## trigonal ordered TaSe1.5Te0.5 (No. 156)
PBE+D3(BJ) results
a-axis lattice constant: 3.486 Å
c: 25.07 Å
ρ: 9.142 g/cc
average nearest-neighbor distance: 2.628 Å

## YZnIn (Imma), +1.5% uniaxial strain along [010]
DFT (PBE) results
a-axis lattice constant: 5.566 Å
length of lattice vector b: 6.052 Å
c: 8.041 Å
ρ: 6.599 g/cc
average nearest-neighbor distance: 2.984 Å
shortest center-to-vertex distance in the In coordination polyhedron: 2.875 Å

## orthorhombic RbNiHfO4 (No. 44)
PBE+U results
a-axis lattice constant: 6.061 Å
length of lattice vector b: 9.103 Å
c: 10.26 Å

## rhombohedral ordered In0.5Ga0.5N (No. 160)
DFT (PBEsol) results
a-axis lattice constant: 3.350 Å
c: 16.55 Å
ρ: 6.583 g/cc
average nearest-neighbor distance: 1.992 Å

## γ-Ni
DFT (PBEsol) results
a-axis lattice constant: 3.461 Å
ρ: 9.401 g/cc
average nearest-neighbor distance: 2.448 Å
expt.: a = 3.524 Å (fcc, 298 K), density = 8.908 g/cm³ (ccp, 293 K)

## GaAl (P-3m1), +2.4% biaxial strain in the (0001) plane
DFT (PBE) results
a-axis lattice constant: 2.990 Å
c: 14.10 Å
ρ: 4.413 g/cc
average nearest-neighbor distance: 2.887 Å
shortest center-to-vertex distance in the Al coordination polyhedron: 2.848 Å
maximum first-shell bond length around aluminum: 2.990 Å

## GaSe, 2D sheet
DFT (PBEsol) results
a-axis lattice constant: 3.739 Å
average nearest-neighbor distance: 2.445 Å
thickness t measured between outermost atomic centres: 4.785 Å
shortest center-to-vertex distance in the Ga coordination polyhedron: 2.431 Å
maximum first-shell bond length around gallium: 2.459 Å

## cubic PbHfO3, started as Pm-3m
DFT (PBE) results
a-axis lattice constant: 4.153 Å
ρ: 10.06 g/cc
average nearest-neighbor distance: 2.248 Å
minimum pair distance r_min around Pb sites: 2.936 Å

## RuCoNi2Si8 (P4mm), +0.5% biaxial strain in the (001) plane
DFT (PBE) results
a-axis lattice constant: 3.855 Å
c: 11.05 Å
ρ: 5.077 g/cc
average nearest-neighbor distance: 2.343 Å
shortest center-to-vertex distance in the Si coordination polyhedron: 2.300 Å
maximum first-shell bond length around silicon: 3.030 Å

## Ag2InN2I (I-4m2), +1% biaxial strain in the (001) plane
DFT (PBEsol) results
a-axis lattice constant: 4.300 Å
c: 11.30 Å
ρ: 7.718 g/cc
average nearest-neighbor distance: 2.351 Å
shortest center-to-vertex distance in the I coordination polyhedron: 3.040 Å
maximum first-shell bond length around iodine: 3.040 Å

## trigonal Ti2NbN3 (No. 164), -1.5% uniaxial strain along [0001]
DFT (PBE) results
a-axis lattice constant: 3.048 Å
c: 7.411 Å
ρ: 6.426 g/cc
average nearest-neighbor distance: 2.133 Å
shortest center-to-vertex distance in the Ti coordination polyhedron: 2.115 Å
maximum first-shell bond length around titanium: 2.137 Å

## orthorhombic SnSi2CGe2 (No. 44)
DFT (PBE) results
a-axis lattice constant: 3.840 Å
length of lattice vector b: 11.32 Å
c: 5.426 Å
ρ: 4.675 g/cc
average nearest-neighbor distance: 2.136 Å
shortest center-to-vertex distance in the Sn coordination polyhedron: 2.301 Å

## monoclinic Si8C7Ge (No. 6), +2.4% uniaxial strain along [001]
r2SCAN meta-GGA results
a-axis lattice constant: 5.522 Å
length of lattice vector b: 3.128 Å
c: 10.89 Å
ρ: 3.424 g/cc
average nearest-neighbor distance: 1.922 Å
shortest center-to-vertex distance in the Ge coordination polyhedron: 2.198 Å

## β-MoGe2, -0.5% biaxial strain in the (001) plane
DFT (PBEsol) results
a-axis lattice constant: 3.282 Å
c: 8.213 Å
ρ: 9.055 g/cc
average nearest-neighbor distance: 2.667 Å
shortest center-to-vertex distance in the Mo coordination polyhedron: 2.676 Å
maximum first-shell bond length around molybdenum: 2.775 Å
expt.: unstrained MoGe2 (β, I4/mmm): a = 3.313, c = 8.195 Å (X-ray diffraction); unstrained MoGe2 (β, MoSi2 type, I4/mmm): density = 8.91 g/cm³ (calculated from X-ray cell)

## tetragonal ordered Zr0.25Ti0.75O2 (No. 115)
DFT (PBE) results
a-axis lattice constant: 3.861 Å
c: 9.993 Å
ρ: 4.045 g/cc
average nearest-neighbor distance: 1.982 Å

## trigonal TiSn2S3Se3 (No. 156)
PBE+D3(BJ) results
a-axis lattice constant: 3.660 Å
c: 17.57 Å
ρ: 5.037 g/cc
average nearest-neighbor distance: 2.579 Å
shortest center-to-vertex distance in the Sn coordination polyhedron: 2.585 Å
maximum first-shell bond length around tin: 2.679 Å